Calculated properties

An inhibitor layer of hexafluoroacetylacetone (enol) (bound by Hhfac + NH2* → C5HO2F6* + NH3) on amorphous Si<sub>3</sub>N<sub>4</sub> surface with 4.3 NH<sub>2</sub> nm⁻² and 4.3 NH nm⁻² (1.16 nm² cell) was studied in r²SCAN+rVV10 (remark: this method missed its lab check on layers' densities and losses; one patch of a glass that a learned potential made; the slab has a lower form), where its incremental reaction energy per molecule from 0 to 0.9 molecules per nm² equals -0.68 eV, its incremental reaction energy per molecule from 0.9 to 1.7 molecules per nm² equals -0.71 eV and its incremental reaction energy per molecule from 1.7 to 2.6 molecules per nm² equals 0.02 eV.
Within ωB97M-V//r²SCAN+rVV10, an inhibitor layer of acetylacetone (enol) (bound by Hacac + OH* → C5H7O2* + H2O) on hydroxylated m-ZrO<sub>2</sub>(-111), bridging OH coverage 4.5 nm⁻² (1.33 nm² cell) (remark: r2SCAN+rVV10 missed its lab check on layers' densities and losses) is found to have an incremental reaction energy per molecule from 0 to 0.8 molecules per nm² of -1.12 eV, an incremental reaction energy per molecule from 0.8 to 1.5 molecules per nm² of -1.16 eV, an incremental reaction energy per molecule from 1.5 to 2.3 molecules per nm² of -1.21 eV, an incremental reaction energy per molecule from 2.3 to 3 molecules per nm² of -0.58 eV and an incremental reaction energy per molecule from 3 to 3.8 molecules per nm² of 0.14 eV.
An ordered monolayer of the phosphonic acid C4H11O3P (R-PO(OH)2 → RPO3* + H2, R = butyl) on pristine Ru(0001) was studied in BEEF-vdW on rev-vdW-DF2 geometries (remark: not checked against measurements; a small difference, which magnifies errors), where its reaction energy per additional molecule as coverage goes from 3.17 to 3.97 nm⁻² (negative if favourable) equals -1.9 eV and its reaction energy per additional molecule as coverage goes from 3.97 to 4.54 nm⁻² (negative if favourable) equals -0.6 eV.
Within rev-vdW-DF2, an ordered monolayer of the thiol C6H5F9S (R-SH → RS* + ½ H2, R = 1H,1H,2H,2H-perfluorohexyl) on bare Cu(111) (remark: not checked against measurements; without the metal adatoms that real thiolates bind; a small difference, which magnifies errors) is found to have a reaction energy per additional molecule as coverage goes from 2.60 to 3.04 nm⁻² (negative if favourable) of -2.4 eV and a reaction energy per additional molecule as coverage goes from 3.04 to 3.64 nm⁻² (negative if favourable) of -1.3 eV.
An inhibitor layer of phenol (bound by phenol + OH* → C6H5O* + H2O) on non-crystalline SiO<sub>2</sub> with 4.1 surface OH groups per square nanometer (1.45 nm² cell) was studied in ωB97M-V//r²SCAN+rVV10 (remark: r2SCAN+rVV10 missed its lab check on layers' densities and losses; one patch of a glass that a learned potential made; the slab has a lower form; this layer may not form), where its incremental reaction energy per molecule from 0 to 0.7 molecules per nm² equals -0.36 eV, its incremental reaction energy per molecule from 0.7 to 1.4 molecules per nm² equals -0.20 eV, its incremental reaction energy per molecule from 1.4 to 2.1 molecules per nm² equals -0.08 eV, its incremental reaction energy per molecule from 2.1 to 2.8 molecules per nm² equals -0.38 eV, its incremental reaction energy per molecule from 2.8 to 3.4 molecules per nm² equals -0.26 eV and its incremental reaction energy per molecule from 3.4 to 4.1 molecules per nm² equals 0.04 eV.
Within RPBE//r²SCAN+rVV10, an inhibitor layer of 3-hexyne (bound by hexyne → C6H9* + H*) on clean (001) surface of C54-TiSi<sub>2</sub> (1.57 nm² cell) (remark: r2SCAN+rVV10 missed its lab check on layers' densities and losses; the slab has a lower form) is found to have an incremental reaction energy per molecule from 0 to 0.6 molecules per nm² of -0.84 eV, an incremental reaction energy per molecule from 0.6 to 1.3 molecules per nm² of -0.39 eV, an incremental reaction energy per molecule from 1.3 to 1.9 molecules per nm² of -0.10 eV, an incremental reaction energy per molecule from 1.9 to 2.6 molecules per nm² of -0.05 eV and an incremental reaction energy per molecule from 2.6 to 3.2 molecules per nm² of 2.56 eV.
An ordered monolayer of the carboxylic acid C12H24O3 (R-COOH → RCOO* + H*, R = 11-hydroxyundecyl, H* on a surface anion) on bare α-Al2O3(0001) was studied in r²SCAN+rVV10 on rev-vdW-DF2 geometries (remark: not checked against measurements; a small difference, which magnifies errors), where its reaction energy per additional molecule as coverage goes from 2.56 to 3.41 nm⁻² (negative if favourable) equals -4.0 eV and its reaction energy per additional molecule as coverage goes from 3.41 to 5.11 nm⁻² (negative if favourable) equals -2.9 eV.
Within ωB97M-V//r²SCAN+rVV10, an inhibitor layer of butylphosphonic acid (bound by BuPO3H2 + H* → PC4H10O3* + H2) on Si(100)-(2×1), with one H on each dimer atom (1.18 nm² cell) (remark: r2SCAN+rVV10 missed its lab check on layers' densities and losses; this layer may not form) is found to have an incremental reaction energy per molecule from 5.1 to 5.9 molecules per nm² of 0.71 eV.
An ordered monolayer of the thiol C12H23F3S (R-SH → RS* + H*, R = 12,12,12-trifluorododecyl, H* on a surface anion) on adsorbate-free monoclinic WO<sub>3</sub>(001) surface was studied in optB88-vdW on rev-vdW-DF2 geometries (remark: not checked against measurements; a small difference, which magnifies errors; at one density or more, protons moved, so the layer isn't quite the equation's product), where its reaction energy per additional molecule as coverage goes from 1.84 to 3.69 nm⁻² (negative if favourable) equals -2.4 eV.
Within r²SCAN+rVV10 on rev-vdW-DF2 geometries, an ordered monolayer of the phosphonic acid C8H19O3P (R-PO(OH)2 → RPO3H* + H*, R = octyl, H* on a surface anion) on bare wurtzite ZnO(10-10) (remark: not checked against measurements; a small difference, which magnifies errors; at one density or more, protons moved, so the layer isn't quite the equation's product) is found to have a reaction energy per additional molecule as coverage goes from 2.39 to 2.98 nm⁻² (negative if favourable) of -4.1 eV.
An ordered monolayer of the thiol C12H10S (R-SH → RS* + H*, R = biphenyl-4-yl, H* on a surface anion) on bare Cu2O(111) was studied in rev-vdW-DF2 (remark: not checked against measurements; a non-stoichiometric surface may be more stable; a small difference, which magnifies errors; at one density or more, the molecules pull a cation off the surface, and may etch it; at one density or more, includes a rearrangement of the surface), where its reaction energy per additional molecule as coverage goes from 3.23 to 4.84 nm⁻² (negative if favourable) equals -1.4 eV.
An ordered monolayer of the carboxylic acid C7H6O2 (R-COOH → RCOO* + H*, R = phenyl, H* on a surface anion) on adsorbate-free monoclinic HfO<sub>2</sub>(001) surface was studied in optB88-vdW on rev-vdW-DF2 geometries (remark: not checked against measurements; a small difference, which magnifies errors; at one density or more, includes a rearrangement of the surface), where its reaction energy per additional molecule as coverage goes from 2.53 to 3.79 nm⁻² (negative if favourable) equals -2.6 eV.
Within optB88-vdW//r²SCAN+rVV10, an inhibitor layer of benzoic acid (bound by PhCOOH → C7H5O2* + ½ H2) on bare W(110) (1.48 nm² cell) (remark: r2SCAN+rVV10 missed its lab check on layers' densities and losses) is found to have an incremental reaction energy per molecule from 0 to 0.7 molecules per nm² of -3.66 eV, an incremental reaction energy per molecule from 0.7 to 1.3 molecules per nm² of -3.98 eV, an incremental reaction energy per molecule from 1.3 to 2 molecules per nm² of -4.06 eV and an incremental reaction energy per molecule from 2 to 2.7 molecules per nm² of -1.20 eV.
Within r²SCAN+rVV10 on rev-vdW-DF2 geometries, an ordered monolayer of the alkyne C14H26 (R-C≡CH → RCC* + ½ H2, R = dodecyl) on pristine Mo(110) (remark: not checked against measurements; a small difference, which magnifies errors) is found to have a reaction energy per additional molecule as coverage goes from 3.58 to 4.09 nm⁻² (negative if favourable) of -4.0 eV and a reaction energy per additional molecule as coverage goes from 4.09 to 4.77 nm⁻² (negative if favourable) of -4.6 eV.
Within BEEF-vdW on rev-vdW-DF2 geometries, an ordered monolayer of the carboxylic acid C9H18O2 (R-COOH → RCOO* + ½ H2, R = octyl) on pristine Au(111) (remark: not checked against measurements; without the herringbone reconstruction; a small difference, which magnifies errors) is found to have a reaction energy per additional molecule as coverage goes from 3.92 to 4.58 nm⁻² (negative if favourable) of 0.0 eV and a reaction energy per additional molecule as coverage goes from 4.58 to 5.49 nm⁻² (negative if favourable) of 1.5 eV.
Within rev-vdW-DF2//r²SCAN+rVV10, an inhibitor layer of acetylacetone (enol) (bound by Hacac + OH* → C5H7O2* + H2O) on amorphous Ta2O5 with 4.7 OH per nm² (1.27 nm² cell) (remark: r2SCAN+rVV10 missed its lab check on layers' densities and losses; one patch of a glass that a learned potential made; the slab has a lower form) is found to have an incremental reaction energy per molecule from 0 to 0.8 molecules per nm² of -0.75 eV, an incremental reaction energy per molecule from 0.8 to 1.6 molecules per nm² of -0.45 eV, an incremental reaction energy per molecule from 1.6 to 2.4 molecules per nm² of -0.11 eV, an incremental reaction energy per molecule from 2.4 to 3.1 molecules per nm² of 0.11 eV and an incremental reaction energy per molecule from 3.1 to 3.9 molecules per nm² of 0.53 eV.
Within r²SCAN+rVV10, an inhibitor layer of imidazole (bound by imidazole → C3H3N2* + ½ H2) on pristine (100) surface of TiN (1.78 nm² cell) (remark: this method missed its lab check on layers' densities and losses) is found to have an incremental reaction energy per molecule from 3.9 to 4.5 molecules per nm² of -0.14 eV.
Within rev-vdW-DF2//r²SCAN+rVV10, an inhibitor layer of bis(dimethylamino)dimethylsilane (bound by SiMe2(NMe2)2 + H* → SiC4H12N* + C2H7N) on native-oxide model for ruthenium consisting of a disordered RuO<sub>2</sub> layer on Ru(0001) with 3.8 OH per square nanometre (1.57 nm² cell) (remark: r2SCAN+rVV10 missed its lab check on layers' densities and losses; its electronic state is in doubt; one patch of a glass that a learned potential made) is found to have an incremental reaction energy per molecule from 0 to 0.6 molecules per nm² of -1.20 eV, an incremental reaction energy per molecule from 0.6 to 1.3 molecules per nm² of -1.12 eV, an incremental reaction energy per molecule from 1.3 to 1.9 molecules per nm² of -0.79 eV and an incremental reaction energy per molecule from 1.9 to 2.5 molecules per nm² of -0.04 eV.
Within optB88-vdW on rev-vdW-DF2 geometries, an ordered monolayer of the thiol C12H10S (R-SH → RS* + H*, R = biphenyl-4-yl, H* on a surface anion) on clean anatase TiO<sub>2</sub>(101) surface (remark: not checked against measurements; a small difference, which magnifies errors; at one density or more, protons moved, so the layer isn't quite the equation's product) is found to have a reaction energy per additional molecule as coverage goes from 2.58 to 3.45 nm⁻² (negative if favourable) of -1.4 eV and a reaction energy per additional molecule as coverage goes from 3.45 to 5.17 nm⁻² (negative if favourable) of -0.3 eV.
Within optB88-vdW on rev-vdW-DF2 geometries, an ordered monolayer of the silanetriol C12H28O3Si (O-H* + R-Si(OH)3 → O-Si(OH)2R* + H2O, R = dodecyl) on 4H-SiC(0001), with one OH on each top Si atom (remark: not checked against measurements; on the hexagonally stacked one of this polytype's two terraces; the silanes aren't cross-linked; a small difference, which magnifies errors) is found to have a reaction energy per additional molecule as coverage goes from 3.49 to 4.07 nm⁻² (negative if favourable) of -2.1 eV and a reaction energy per additional molecule as coverage goes from 4.07 to 4.88 nm⁻² (negative if favourable) of 1.7 eV.